First-principles data

transition-state theory on PBEsol with r2SCAN+rVV10's prefactor predicts that a single Rh adatom at a densely packed step edge of Ag(100) (remark: the same calculation in r2SCAN+rVV10 missed its lab check on barriers; the adatom is metastable, as it's lower once it enters or rearranges the surface; the prefactor is assumed, and may be tenfold off) has a Γex per path for step descent at 25 °C of 1e+06 s⁻¹, a Γex per path for step descent at 100 °C of 2.2e+07 s⁻¹, a Γex per path for step descent at 250 °C of 6.9e+08 s⁻¹ and a Γex per path for step descent at 400 °C of 4.7e+09 s⁻¹.